DFT results

Calculations on CoNi in No. 8 with r2SCAN yield an electrons per atom (filled shells, Co 3d) of 7.7, a band centre from the Fermi level (filled shells, Co 3d) of -2.98 eV, an electrons per atom (filled shells, Ni 3d) of 8.8 and a band centre from the Fermi level (filled shells, Ni 3d) of -2.51 eV.
With r2SCAN+rVV10, we obtain for Cs3In2Cl7 in No. 139 an electrons per atom (filled shells, Cs 5p) of 6.0, a band centre from the Fermi level (filled shells, Cs 5p) of -9.28 eV, an electrons per atom (filled shells, In 5s) of 1.3, a band centre from the Fermi level (filled shells, In 5s) of -4.48 eV, an electrons per atom (filled shells, In 5p) of 1.1 and an electrons per atom (filled shells, Cl 3p) of 5.6.
With r2SCAN, we obtain for Nb4NiBi2 in No. 140 an electrons per atom (filled shells, Nb 4d) of 4.3, a band centre from the Fermi level (filled shells, Nb 4d) of -2.16 eV, an electrons per atom (filled shells, Ni 3d) of 8.7, a band centre from the Fermi level (filled shells, Ni 3d) of -2.80 eV, an electrons per atom (filled shells, Bi 6s) of 1.6 and a band centre from the Fermi level (filled shells, Bi 6s) of -11.60 eV.
Calculations on Cu4Te5Se in Pmmn with r2SCAN yield an electrons per atom (filled shells, Se 4p) of 4.8 and a band centre from the Fermi level (filled shells, Se 4p) of -3.30 eV.
With r2SCAN+U+rVV10, we obtain for Cs2KCu2Cl6 in No. 12 an electrons per atom (filled shells, Cl 3p) of 5.7 and a band centre from the Fermi level (filled shells, Cl 3p) of -2.58 eV.
With r2SCAN+rVV10, we obtain for InCmCl6 in No. 5 an electrons per atom (filled shells, Cl 3p) of 5.4 and a band centre from the valence band top (filled shells, Cl 3p) of -1.62 eV.
Calculations on LiPd2Sn2 in No. 164 with r2SCAN yield an electrons per atom (filled shells, Pd 4d) of 9.4, a band centre from the Fermi level (filled shells, Pd 4d) of -3.41 eV, an electrons per atom (filled shells, Sn 5s) of 1.4, a band centre from the Fermi level (filled shells, Sn 5s) of -7.76 eV, an electrons per atom (filled shells, Sn 5p) of 2.7 and a band centre from the Fermi level (filled shells, Sn 5p) of -3.32 eV.
With r2SCAN, we obtain for IrPdSn4 in P4/mmm an electrons per atom (filled shells, Ir 5d) of 8.2, a band centre from the Fermi level (filled shells, Ir 5d) of -2.98 eV, an electrons per atom (filled shells, Pd 4d) of 9.3, a band centre from the Fermi level (filled shells, Pd 4d) of -3.94 eV, an electrons per atom (filled shells, Sn 5s) of 1.4 and a band centre from the Fermi level (filled shells, Sn 5s) of -7.75 eV.
Calculations on Gd2Zr2O7 in No. 14 with r2SCAN yield an electrons per atom (filled shells, O 2p) of 4.9 and a band centre from the valence band top (filled shells, O 2p) of -1.91 eV.
With r2SCAN, we obtain for Y4CuGa3 in No. 123 an electrons per atom (filled shells, Y 4d) of 2.1, a band centre from the Fermi level (filled shells, Y 4d) of -2.11 eV, an electrons per atom (filled shells, Cu 3d) of 9.7, a band centre from the Fermi level (filled shells, Cu 3d) of -2.95 eV, an electrons per atom (filled shells, Ga 4s) of 1.2 and a band centre from the Fermi level (filled shells, Ga 4s) of -6.41 eV.
With r2SCAN, we obtain for Lu2Ta2O7Cl2 in No. 12 an electrons per atom (filled shells, O 2p) of 4.9, a band centre from the valence band top (filled shells, O 2p) of -2.46 eV, an electrons per atom (filled shells, Cl 3p) of 5.4 and a band centre from the valence band top (filled shells, Cl 3p) of -1.53 eV.
With r2SCAN, we obtain for Sc2RuInC in P4/mmm an electrons per atom (filled shells, Sc 3d) of 1.8, a band centre from the Fermi level (filled shells, Sc 3d) of -2.54 eV, an electrons per atom (filled shells, Ru 4d) of 7.0, a band centre from the Fermi level (filled shells, Ru 4d) of -2.83 eV, an electrons per atom (filled shells, In 5s) of 1.2 and a band centre from the Fermi level (filled shells, In 5s) of -6.39 eV.